Simulation summary

HgP2 (mercury phosphide) (Pna21, #33) / r2SCAN / lattice constant a 9.875 Å / lattice constant b 5.444 Å / lattice constant c 5.149 Å / density 6.300 g/cm³ / mean distance to the nearest neighbour 2.284 Å
PtSe (R3m) / r2SCAN / lattice constant a 10.59 Å / lattice constant c 3.571 Å / density 11.82 g/cm³ / mean distance to the nearest neighbour 2.475 Å / shortest distance from Se to its first shell of neighbours 2.475 Å / longest distance from Se to its first shell of neighbours 2.651 Å
Zr-Ti-Mn-Pd compound ZrTiMnPd (P4mm, #99) / r2SCAN / lattice constant a 3.100 Å / lattice constant c 6.545 Å / density 7.932 g/cm³ / mean distance to the nearest neighbour 2.654 Å / mean distance from Mn to its 4 nearest neighbours 2.582 Å
Sr3Y4O9 (strontium yttrium oxide) (R3, #146) / r2SCAN / lattice constant a 5.950 Å / lattice constant c 25.24 Å / density 4.908 g/cm³ / mean distance to the nearest neighbour 2.269 Å / mean distance from Sr to its 3 nearest neighbours 2.481 Å